Simulation summary

| Crystal | System | Method | Remark | Energy of the molecule beside the bond before it reacts (relative to the free gas and the empty glass) [eV] |
|---|---|---|---|---|
| GeSe in the amorphous state | reaction Ge-Ge + NH3 → Ge-NH2 + H-Ge of one molecule with one Ge-Ge bond, one typical site, d(Ge–Ge) = 2.64 Å, attacked Ge bound to 2 Se + 1 Ge, leaving Ge to 2 Se + 2 Ge, ∠(attacked–leaving–neighbor) = 109°, 111°, 131° | rev-vdW-DF2 on r2SCAN+rVV10 geometries | not checked against measurements; a learned potential made the glass; includes a lasting rearrangement of the glass | 0.48 |
| amorphous La2Si2O7 | reaction Si-O + HBr → Si-Br + H-O of one molecule with one Si-O bond, at one 1.66 Å bond picked for a low transition state, with the attacked Si bonded to 4 O, and the leaving O to 2 Si at an angle of 123° to the bond | PBE0-D3(BJ) on r2SCAN+rVV10 geometries | not checked against measurements; a learned potential made the glass; other bonds change too; the search is unsure in glasses with a metal; the molecule is no longer intact at the start | 0.74 |
| Si-rich hydrogenated amorphous silicon nitride (a-SiN:H, 13 at.% H, Si$_{52}$N$_{56}$H$_{16}$ supercell) | reaction Si-N + HCl → Si-Cl + H-N of one molecule with one Si-N bond, one site selected for a low TS, d(Si–N) = 1.78 Å, neighbors: 3 N + 1 Si (attacked Si), 3 Si (leaving N), ∠Si–N–Si = 103°, 113° from this bond | r2SCAN+rVV10 | not checked against measurements; the glass is a bond-switching model | -0.43 |
| non-crystalline SiCN hydrogenated to 21 at.% H (cell formula Si$_{46}$N$_{32}$C$_{26}$H$_{28}$) | reaction Si-H + H2 → Si-H + H2 of one molecule with one Si-H bond, one site selected for low TS energy, d(Si–H) = 1.47 Å, attacked Si with 1 H, 2 N and 1 C neighbors, leaving H with 1 Si | PBE0-D3(BJ) on r2SCAN+rVV10 geometries | not checked against measurements; the glass is a bond-switching model; this glass's gap and easiest reactions may be those of defects | 0.69 |
| amorphous ZrSiO4 | reaction Si-O + NH3 → Si-NH2 + H-O of one molecule with one Si-O bond, at one 1.64 Å bond picked as typical, with the attacked Si bonded to 4 O, and the leaving O to 1 Si and 2 Zr at angles of 113° and 132° to the bond | r2SCAN on r2SCAN+rVV10 geometries | not checked against measurements; a learned potential made the glass; other bonds change too; the search is unsure in glasses with a metal | -0.95 |
| Y$_{2}$O$_{3}$ in the amorphous state | reaction Y-O + NH3 → Y-NH2 + H-O of one molecule with one Y-O bond, 2.33 Å bond (low-product choice), Y attacked with 7 O neighbours, leaving O with 4 Y neighbours at 103°, 132° and 139° to the bond | rev-vdW-DF2 on r2SCAN+rVV10 geometries | not checked against measurements; a learned potential made the glass; other bonds change too; the search is unsure in glasses with a metal; includes a lasting rearrangement of the glass | 0.34 |
| Nb$_{2}$O$_{5}$ in the amorphous state | reaction Nb-O + H2 → Nb-H + H-O of one molecule with one Nb-O bond, one typical bond, r = 2 Å, θ(Nb–O–Nb) = 163°, nearest neighbors of attacked Nb: 6 O, of leaving O: 2 Nb | rev-vdW-DF2 on r2SCAN+rVV10 geometries | not checked against measurements; a learned potential made the glass; the search is unsure in glasses with a metal | 0.51 |
| Al$_{2}$SiO$_{5}$ in the amorphous state | reaction Al-O + HBr → Al-Br + H-O of one molecule with one Al-O bond, for cleavage of one 1.92 Å bond chosen for its low transition- and final-state energies, with attack on Al bound to 5 O and the leaving O bridging 3 Al at 124° and 127° to the cleaved bond | rev-vdW-DF2 on r2SCAN+rVV10 geometries | not checked against measurements; a learned potential made the glass; the search is unsure in glasses with a metal | -0.53 |
| amorphous Al3O3N | reaction Al-N + NH3 → Al-NH2 + H-N of one molecule with one Al-N bond, at one 1.92 Å bond picked as typical, with the attacked Al bonded to 2 O and 2 N, and the leaving N to 4 Al at angles of 100°, 101° and 113° to the bond | PBE0-D3(BJ) on r2SCAN+rVV10 geometries | not checked against measurements; a learned potential made the glass; other bonds change too; the search is unsure in glasses with a metal; includes a lasting rearrangement of the glass | 1.26 |
| GeSe$_{2}$ in the amorphous state | reaction Ge-Se + HF → Ge-F + H-Se of one molecule with one Ge-Se bond, one typical bond, r = 2.41 Å, θ(Ge–Se–Ge) = 103°, nearest neighbors of attacked Ge: 4 Se, of leaving Se: 2 Ge | PBE0-D3(BJ) on r2SCAN+rVV10 geometries | not checked against measurements; a learned potential made the glass; includes a lasting rearrangement of the glass | -0.20 |
| porous organosilicate glass (SiCOH) with two methyl groups to three Si (modelled as Si27C18O45H54) | reaction Si-CH3 + H2S → Si-SH + CH4 of one molecule with one Si-CH3 bond, at one 1.84 Å bond picked for a low product, with the attacked Si bonded to 3 O and 1 C, and the leaving C to 3 H and 1 Si at angles of 109°, 111° and 113° to the bond | PBE0-D3(BJ) on r2SCAN+rVV10 geometries | not checked against measurements; the glass is a bond-switching model | -0.39 |
| amorphous As2Se3 | reaction As-As + HCl → As-Cl + H-As of one molecule with one As-As bond, at one 2.48 Å bond picked as typical, with the attacked As bonded to 2 Se and 1 As, and the leaving As to 2 Se and 1 As at angles of 97° and 102° to the bond | rev-vdW-DF2 on r2SCAN+rVV10 geometries | not checked against measurements; a learned potential made the glass | -0.21 |